Compound	Symmetry	System	Functional	S (300 K, doping 1e+18 cm⁻³) [μV/K]	S (300 K, doping 1e+19 cm⁻³) [μV/K]	S (300 K, doping 1e+20 cm⁻³) [μV/K]	S (300 K, doping 1e+21 cm⁻³) [μV/K]
monoclinic Cd4SiS6	No. 9	holes	r2SCAN + spin-orbit coupling	595	399	216	87